Calculated properties

LAK on r2SCAN geometries run on a-InGaO (In:Ga = 1:2), Ga atom (bonded to 5 O at 1.86 to 2.14 Å), defect-free, quenched sample 5 (remark: such values missed their lab check; a learned potential made the glass; the sign means little, as η is near 1) finished: C_Q(⁷¹Ga) = 21.0 MHz